DFT results

AuAg5Te8 [I-4], neutral interstitial C, 28-atom cell, chemical potentials of the pure elements | PET-OMat-S+D3(BJ) (machine-learned potential) | energy of formation 3.47 eV
GeSi2C3 [Cm], neutral C vacancy (site 3 of 3), 54-atom cell | GFN1-xTB (tight binding) | calculated E_LUMO − E_HOMO 0.000 eV
Sr2HgPBi [P-1], As-for-Bi substitution, on 1 of 6 sublattice sites | HSEsol | calculated maximum gap around the Fermi energy 0.260 eV | calculated E_LUMO − E_HOMO 0.260 eV
Sc2CrIr5B2 [P4/mbm], Mo substituting for Cr, 1 in 4 | N12 (remark: doubtful: it includes the strain energy of another functional's geometry) | substitutional energy 0.15 eV
stannite-type CCdTS, Ca-for-Cu substitution, on 1 of 8 sublattice sites | hybrid DFT (HSE06) | calculated E_LUMO − E_HOMO 0.000 eV
α-PbO2-type germania [Pbcn] | hybrid DFT (HSE06) | photon energy at which the absorption coefficient reaches 10 μm⁻¹ 6.231 eV | R(589 nm) 10.08 % | refractive index at 589 nm 1.931 | optical constant k at λ = 589 nm 0.000 | refractive index at 193 nm 2.180 | optical constant k at λ = 193 nm 0.172; vs experimental value: GeO2 (amorphous): refractive index = 1.6 (glass)
GaAlNAs [P2221] | DFT (PBEsol) | isotropic aggregate VS 3.072 km/s | Debye temperature (elastic) 406.2 K
Ta3In [P4/mmm] | DFT (LDA) | electronic density of states near the Fermi level (within about 0.4 eV) 0.599 states/eV per atom
(100)-oriented Fe2NiP surface [I-4], 8.9 Å thick film | DFT (LDA) | electronic density of states near the Fermi level (within about 0.2 eV) 0.945 states/eV per atom | near-EF spin polarization -40.00 % | largest local magnetic moment (spin contribution) 2.894 Bohr magnetons
MgHg2Te3 [P3m1], Bi-for-Te substitution (site 3 of 6), on 1 of 18 sublattice sites | hybrid DFT (HSE06) | calculated maximum gap around the Fermi energy 0.260 eV | calculated E_LUMO − E_HOMO 0.000 eV
PdNi4AlP [P4/mmm], Pt substituting for Pd, 1 in 4 | DFT (r2SCAN) | lattice constant a 3.618 Å | cell parameter along the c axis 6.366 Å | mean dopant-site bond length (CN = 12) 2.600 Å | atomic volume change ΔΩ/Ω0 0.185 %
Ca2CoNi3P4 [P-4m2] | DFT (PBEsol) | electronic density of states near the Fermi level (within about 0.4 eV) 0.549 states/eV per atom | near-EF spin polarization -9.55 % | largest local magnetic moment (spin contribution) 0.787 Bohr magnetons
NaLuSO [Fdd2] | PET-OMAD-S+D3(BJ) (machine-learned potential) (remark: doubtful: the cell's symmetry or starting geometry may have kept it from a lower structure) | atomic volume 16.1 Å³/atom
AgGa6Sn [P4/mmm], Cu-for-Ag substitution, on 1 of 4 sublattice sites | vdW-DF-cx | electronic density of states near the Fermi level (within about 0.4 eV) 0.367 states/eV per atom
ZnO [P3m1], Ag substituting for Zn (site 6 of 6), 16.7% Ag | DFT (PBEsol) | total spin magnetic moment of the cell 1 Bohr magnetons | largest local magnetic moment (spin contribution) 0.499 Bohr magnetons
copper aluminum telluride [I-42d], Fe-for-Cu substitution, on 1 of 8 sublattice sites | PBEsol+DMFT | largest local d moment surviving at long times in the paramagnet 2.850 Bohr magnetons | largest instantaneous d-shell magnetic moment 2.906 Bohr magnetons